## InZnLa (P63mc, #186)
PBEsol results
cell volume per atom: 24.7 Å3/atom

## Rb3ClBr2 (P-3m1, #164)
r²SCAN results
cell volume per atom: 39.7 Å3/atom

## Mn5B2 (C2/c, #15), ε_[010] = +1%, uniaxial
r²SCAN results
cell volume per atom: 11.3 Å3/atom

## Al4AsSb3 (R3m, #160)
PBEsol results
cell volume per atom: 27.7 Å3/atom

## PtFe2 (P-3m1, #164), at 5 GPa
MEAM (force field) results
cell volume per atom: 12.4 Å3/atom

## Al6AsP5 (Cm, #8), ε_[001] = +1%, uniaxial
PET-MAD-S 1.6 (machine-learned potential) results
cell volume per atom: 21.0 Å3/atom

## GaNbZr (I4/mmm, #139), ε_[110] = +3%, uniaxial
PBEsol results
cell volume per atom: 18.8 Å3/atom

## Nb2MoRu (P4/mmm)
PBEsol results
cell volume per atom: 15.9 Å3/atom

## NiRu2FeLa2 (C2/m, #12)
r²SCAN results
cell volume per atom: 18.1 Å3/atom

## Mg2CdZnO4 (P3m1), +2.4% biaxial strain in the (0001) plane
r²SCAN results
cell volume per atom: 13.1 Å3/atom

## MoNb4Hf4 (I4/mmm, #139)
PBEsol results
cell volume per atom: 18.8 Å3/atom

## Zr5HfC6 (P6/mmm, #191)
PBEsol results
cell volume per atom: 13.2 Å3/atom

## SnTi3 (Pm-3m, #221), under biaxial strain of -2.4% in the (110) plane
PBEsol results
cell volume per atom: 16.9 Å3/atom

## CsHI2 (I4/mcm, #140)
r²SCAN results
cell volume per atom: 42.9 Å3/atom

## L12 Pd3Cr, under biaxial strain of +0.8% in the (001) plane
r²SCAN results
cell volume per atom: 14.8 Å3/atom

## BiYBa4O8 (Cmmm, #65)
PBEsol results
cell volume per atom: 17.4 Å3/atom

## As4Te3 (R-3m)
LDA results
cell volume per atom: 24.6 Å3/atom

## Ca2SrBaAs2O (I4mm, #107)
HSE06 results
cell volume per atom: 25.9 Å3/atom

## SnAl2BaO6 (P4/mmm, #123), at 4 GPa
r²SCAN results
cell volume per atom: 10.4 Å3/atom

## Sb2Ga2SSe5 (Cm, #8)
PET-MAD-S 1.6+D3(BJ) (machine-learned potential) results
cell volume per atom: 24.1 Å3/atom

## Cs3SbO4 (Imm2, #44)
r²SCAN results
cell volume per atom: 26.5 Å3/atom

## Cd6MgS7 (R3m, #160), under biaxial strain of -0.75% in the (0001) plane
r²SCAN results
cell volume per atom: 24.8 Å3/atom

## TcCsF6 (R-3m, #166), under biaxial strain of +3% in the (0001) plane
r²SCAN results
remark: doubtful: two programs disagree under PBEsol
cell volume per atom: 18.6 Å3/atom

## Bi2SbGaS6 (R3m, #160)
rVV10 results
cell volume per atom: 24.5 Å3/atom

## L12 triiron aluminide (Pm-3m, #221)
r²SCAN results
cell volume per atom: 12.1 Å3/atom

## Bi2CaS4 (I422, #97)
MACE-MPA-0 (machine-learned potential) results
cell volume per atom: 25.7 Å3/atom

## Mo2Al3 (I4/mmm), -2.4% biaxial strain in the (001) plane
OFR2 results
cell volume per atom: 14.7 Å3/atom

## CuNi (P3m1, #156)
PBEsol results
cell volume per atom: 10.8 Å3/atom

## SnTa (P63/mmc, #194)
rSCAN results
cell volume per atom: 27.3 Å3/atom

## SnCu2SiP4 (Fmm2, #42)
r²SCAN results
cell volume per atom: 19.3 Å3/atom

## Hg3Ni4Si (P4/mmm), at 9 GPa
r²SCAN results
cell volume per atom: 13.5 Å3/atom

## Ru2ScKO6 (P4/mmm, #123), at 6 GPa
AM05 results
cell volume per atom: 11.0 Å3/atom